DFT results

r2SCAN-D4//ωB97X-D3(BJ) gives the gas-phase ion-pair formation e⁻ + Nb(NMe2)2 → Nb(NMe2)⁺ + NMe2⁻ + e⁻ (remark: not checked against measurements) a thermochemical threshold at 0 K of 9.09 eV.
HSE06 hybrid DFT gives the B$_{\mathrm{Al}}$ defect in CuAu-I Ga$_{0.5}$Al$_{0.5}$As (an ordered alloy) an only stable charge state q of 0.00 e.